DFT results

PBEsol on HSE06 geometries predicts that the (N_O–V_Y) defect complex in C-type yttrium sesquioxide (charge 0, spin 1, on the Y site with 6 O at a mean 2.28 Å, about C1 symmetry, nucleus: O with 4 Y at 2.29 to 2.31 Å, 3.71 Å from the atom with the most spin) (remark: the sign means little, as η is near 1) has an oxygen-17 quadrupole coupling constant (QCC) of 0.86 MHz.